According to r2SCAN meta-GGA, C interstitial at the asymmetric Σ23 (5 -14 3)/(-5 -13 6) grain boundary in bcc Mo (40.5° misorientation) (site at rank 8 of 82 in descending stability according to a machine-learned interatomic potential, solute atoms per area 0.66 nm⁻²) (remark: not checked against measurements) has a segregation energy relative to the most stable bulk Mo site (negative = bound) of -1.98 eV.